First-principles data

Formula	Symmetry	System	Functional	Remark	Result
(101̄0) TaW₂ surface	No. 164	7.9 Å film	r2SCAN	-	workfunction 4.31 eV
WGe2	I4/mmm	(001) surface, 16.6 Å film	LDA (VWN)	doubtful: it includes the strain energy of another functional's geometry	γ_surf 1.95 J/m²
W₃TaC₄	No. 221	-	PET-OMAD-S (machine-learned potential)	-	Hill-averaged shear modulus GH 136.6 GPa; VRH-averaged elastic modulus E 362.9 GPa; highest Γ-point phonon frequency of the simulation cell 616.2 cm⁻¹
GaInSb₂	No. 8	Te_Sb (next to 1 Ga and 3 In), under +2% of biaxial strain in the (11-20) plane ({110} on the underlying cubic axes), 1 in 18	r2SCAN	doubtful: it includes the strain energy of another functional's geometry	substitution energy 0.08 eV